First-principles data

Formula & Symmetry & Method & Remark & Formation energy [eV per atom] & measured \\
\hline
Cs₂NaSe₄Ta & I4̄2m, tetragonal & SCAN & - & -1.25 & - \\
La2CoAg3Si4 & C222 & mBEEF & not the ground state; doubtful: it includes the strain energy of another functional's geometry & -0.49 & - \\
K2AgRhF6 & Fm-3m & OFR2 & - & -2.01 & - \\
HfTiZrSn & P4mm & DFT-PBEsol & - & -0.26 & - \\
Y7InO12 & Pm & DFT-PBEsol & - & -3.29 & - \\
InGaAsSb & Pmn21 & r2SCAN+rVV10+SOC & doubtful: it includes the strain energy of another functional's geometry & -0.25 & - \\
sodium nitrite (NaNO₂) & Imm2, orthorhombic & RPA@r2SCAN & - & -0.94 & formation enthalpy -359.4 kJ/mol (298 K) \\
AsNaSn & P6₃mc, hexagonal & PBEsol+D3(BJ) & - & -0.34 & - \\